| compound | symmetry | theory | result |
|---|---|---|---|
| Tb2Mg | I4/mmm | r2SCAN | Tb 5d electron count per atom (filled states) 2.3; occupied Tb 5d band center relative to the Fermi level -0.99 eV |
| VNi$_{15}$Si$_4$ | P4/mmm | r2SCAN | V 3d electron count per atom (filled states) 3.9; occupied V 3d band center relative to the Fermi level -3.17 eV; Ni 3d electron count per atom (filled states) 8.9; occupied Ni 3d band center relative to the Fermi level -2.38 eV; Si 3p electron count per atom (filled states) 3.0; occupied Si 3p band center relative to the Fermi level -5.26 eV |
| ScMgAg$_3$ | Cmcm | r2SCAN | Sc 3d electron count per atom (filled states) 2.0; occupied Sc 3d band center relative to the Fermi level -1.75 eV; Ag 4d electron count per atom (filled states) 9.8; occupied Ag 4d band center relative to the Fermi level -5.19 eV |
| Na$_3$Y$_2$PuSe$_6$ | C2/m | r2SCAN+rVV10 | Y 4d electron count per atom (filled states) 1.8; Pu 6d electron count per atom (filled states) 2.1; Pu 5f electron count per atom (filled states) 5.3; occupied Pu 5f band center relative to the valence band maximum -0.56 eV; Se 4p electron count per atom (filled states) 4.8; occupied Se 4p band center relative to the valence band maximum -2.46 eV |
| TiNi$_{14}$Cu | P4/mmm | r2SCAN | Ti 3d electron count per atom (filled states) 3.0; occupied Ti 3d band center relative to the Fermi level -2.88 eV; Ni 3d electron count per atom (filled states) 8.8; occupied Ni 3d band center relative to the Fermi level -2.25 eV; Cu 3d electron count per atom (filled states) 9.7; occupied Cu 3d band center relative to the Fermi level -2.95 eV |
| Y$_3$Sc$_2$Zn$_3$ | Immm | r2SCAN | Y 4d electron count per atom (filled states) 2.4; occupied Y 4d band center relative to the Fermi level -1.56 eV; Sc 3d electron count per atom (filled states) 1.9; occupied Sc 3d band center relative to the Fermi level -0.81 eV; Zn 3d electron count per atom (filled states) 9.9; occupied Zn 3d band center relative to the Fermi level -7.14 eV |
| TiO(SO$_4$)·H$_2$O | P2$_1$2$_1$2$_1$ | r2SCAN | Ti 3d electron count per atom (filled states) 1.9; occupied Ti 3d band center relative to the valence band maximum -3.32 eV; H 1s electron count per atom (filled states) 0.3; occupied H 1s band center relative to the valence band maximum -7.26 eV; S 3p electron count per atom (filled states) 1.2; occupied S 3p band center relative to the valence band maximum -6.24 eV |
| Hf$_6$CoIr$_5$ | P2/m | r2SCAN | Hf 5d electron count per atom (filled states) 3.0; occupied Hf 5d band center relative to the Fermi level -3.32 eV; Co 3d electron count per atom (filled states) 7.7; occupied Co 3d band center relative to the Fermi level -2.44 eV; Ir 5d electron count per atom (filled states) 7.9; occupied Ir 5d band center relative to the Fermi level -3.57 eV |